First-principles data

monoclinic HfO2 [P21/c], Ti on Hf's site next to interstitial O, charge -2, on the O site with 3 Hf at 2.04 to 2.14 Å, atom: Hf with 8 O at 2.05 to 2.37 Å, 1.9 Å from the defect by r²SCAN -> Bader charge of Hf (ground state) 2.63 e, change in the Bader charge of Hf (from the perfect crystal) -0.02 e